First-principles data

* first transition state in the aqueous cleavage of the Si-C bond of SiF3-CH=CH2 (a cluster model of a low-k film, as made or after a plasma) by water, 3 further explicit waters, in pure water, associative path; at this point: Si-O forms: B3LYP-D4/C-PCM internuclear distance of the scissile Si–C bond to the leaving group 1.836 Å, abs(ν_imag) 108 cm-1, length of the partially formed Si-O bond 2.300 Å, angle between the forming bond and the leaving-group bond 83 deg
* the transition state of the gas-phase reaction Ru(cyclo[CHCHCHCHN])(EtCp) + Si(OH)3(Si(OH)3) → Ru(cyclo[CHCHCHCHN])(Si(OH)3) + Si(OH)3(cyclo[C(CH2CH3)CHCHCHCH]), singlet path, step 2 of 2; second reactant: a molecular model of an oxygen vacancy, which is an Si-Si bond; surface modeled: silica: ωB97X-D3(BJ) Si-C internuclear distance for the bond formed in going from reactants to products 1.96 Å, Mayer bond order for the silicon–carbon bond established in the course of the reaction 0.81
* the second intermediate in the aqueous cleavage of the Si-C bond of SiF3-CH2NH2 (a cluster model of a low-k film, as made or after a plasma) by water, 3 further explicit waters, in pure water, associative path; at this point: adduct: B3LYP-D4/C-PCM internuclear distance of the scissile Si–C bond to the leaving group 1.928 Å
* intermediate in the aqueous oxidation of the Si-C bond of Si(OH)2F-CH2SiH3 (a cluster model of SiC or SiCO) by HO2⁻, 3 further explicit waters, etchant at 1 mol/L, multistep oxidation; at this point: adduct: B3LYP-D4/C-PCM internuclear distance of the scissile Si–C bond to the leaving group 1.884 Å
* second transition state in the aqueous cleavage of the Si-C bond of SiF3-CH2CH2SiH3 (a cluster model of SiC or SiCO) by F⁻, 3 further explicit waters, etchant at 1 mol/L, associative path; at this point: Si-C breaks and H transfer: B3LYP-D4/C-PCM internuclear distance of the scissile Si–C bond to the leaving group 2.189 Å, abs(ν_imag) 1506 cm-1
* TS1 for HF2⁻ cleavage of the Si-C bond in Si(OH)3-CH3, a cluster model of low-k organosilicate glass, in water, 4 further explicit waters, etchant at 1 mol/L, associative path; at this point: Si-F forms: B3LYP-D4/C-PCM internuclear distance of the scissile Si–C bond to the leaving group 1.858 Å, abs(ν_imag) 155 cm-1, length of the partially formed Si-F bond 2.308 Å, angle between the forming bond and the leaving-group bond 83 deg
* the intermediate in the aqueous cleavage of the Si-C bond of SiF3-CH2SiH3 (a cluster model of SiC or SiCO) by H3PO4, 3 further explicit waters, etchant at 1 mol/L, associative path; at this point: adduct: B3LYP-D4/C-PCM internuclear distance of the scissile Si–C bond to the leaving group 1.899 Å
* transition state of the gas-phase protolysis Si(CH3)3(N(CH3)2) + CH3SH → Si(CH3)2(N(CH3)2)(SCH3) + CH4, reaction path with 2S+1 = 1: ωB97X-D3(BJ) r_Si–C (breaking bond) 2.22 Å, Mayer bond order of the breaking Si–C bond 0.54, r_H–S (breaking bond) 1.79 Å, Mayer bond order of the breaking H–S bond 0.37, r_Si–S (forming bond) 2.72 Å, MBO(Si···S) for the bond being formed 0.43
* reactant complex of the gas-phase reaction Al(CH3CH(CH3)O)(CH3)2 + SiF(OSiH3)3 → Al(CH3CH(CH3)O)(CH3)F + Si(CH3)(OSiH3)3, singlet; second reactant: a molecular model of a fluoride; surface modeled: silica: ωB97X-D3(BJ) Si-C internuclear distance for the bond formed in going from reactants to products 3.95 Å, Mayer bond order for the silicon–carbon bond established in the course of the reaction 0.00
* reactant complex of the gas-phase ligand exchange In(CH3)3 + Si(CH3)3(N(CH3)2) → In(N(CH3)2)(CH3)2 + Si(CH3)4, in the singlet electronic state: ωB97X-D3(BJ) Si-C internuclear distance for the bond formed in going from reactants to products 3.86 Å, Mayer bond order for the silicon–carbon bond established in the course of the reaction 0.02
* vapor-phase ligand metathesis of SiBr4 with In(CH3)3 giving SiBr3CH3 and In(CH3)2Br: ωB97X-D3(BJ) Si–C internuclear separation for the new bond in the first-listed product 1.84 Å, Mayer bond order of the new Si-C bond in the first product 1.20, Hirshfeld stockholder charge on the first product's silicon atom 0.30 e, r(In–Br) for the bond formed in the second product 2.49 Å, Mayer bond order of the new In-Br bond in the second product 0.93, charge on the indium centre in the second product by Hirshfeld partitioning 0.59 e
* second transition state in the aqueous cleavage of the Si-C bond of SiF3-CH2OH (a cluster model of a low-k film, as made or after a plasma) by acid hydrolysis with H3O⁺, 3 further explicit waters, etchant at 1 mol/L, associative path; at this point: Si-O forms, Si-C breaks and H transfer: B3LYP-D4/C-PCM internuclear distance of the scissile Si–C bond to the leaving group 2.063 Å, abs(ν_imag) 1221 cm-1, length of the partially formed Si-O bond 3.042 Å, angle between the forming bond and the leaving-group bond 58 deg
* intermediate in the aqueous cleavage of the Si-C bond of SiF3-CH2SiH3 (a cluster model of SiC or SiCO) by two HF, 3 further explicit waters, etchant at 1 mol/L, its parts already together, associative path; at this point: adduct: B3LYP-D4/C-PCM internuclear distance of the scissile Si–C bond to the leaving group 1.853 Å
* reactant complex of the gas-phase reaction CoCp(CO)2 + Si(OH)(OSiH3)3 → Co(OH)(CO)2 + Si(OSiH3)3(cyclo[CHCHCHCHCH]), singlet; second reactant: a molecular model of a lone silanol; surface modeled: silica: ωB97X-D3(BJ) Si-C internuclear distance for the bond formed in going from reactants to products 3.81 Å, Mayer bond order for the silicon–carbon bond established in the course of the reaction 0.00